DFT results

ωB97X-D3(BJ) run on gas-phase protolysis IrCp(CO)2 + HI → IrI(CO)2 + CpH finished: r(Ir–I) for the bond formed in the first product = 2.52 Å, Mayer's bond order for the new iridium-iodine bond in the first-listed product = 1.04, Hirshfeld partial charge on the Ir atom of the first product = 0.05 e, length of the newly formed H–C bond in the second product = 1.11 Å, MBO of the newly formed H–C bond in product 2 = 0.92
ωB97X-D3(BJ) run on the gas-phase protolysis IrCl3 + HI → IrCl2I + HCl finished: r(Ir–I) for the bond formed in the first product = 2.47 Å, Mayer's bond order for the new iridium-iodine bond in the first-listed product = 1.21, Hirshfeld partial charge on the Ir atom of the first product = 0.20 e, length of the newly formed H–Cl bond in the second product = 1.28 Å, MBO of the newly formed H–Cl bond in product 2 = 0.99
PBE0-D3(BJ) run on gaseous IrI (remark: spin-orbit coupling is treated only roughly) finished: d(Ir-I), centre to ligand = 2.448 Å, partial charge on the central Ir from IAO population analysis = 0.16 e, net Bader charge on the Ir center = 0.11 e
ωB97X-D3(BJ) run on gaseous IrI(CO), name: carbonyliodoiridium (remark: a ground state's spin is unsure) finished: distance between the iridium and iodine atoms = 2.564 Å, distance between the iridium and carbon atoms = 1.884 Å, C–Ir–I angle = 169 degrees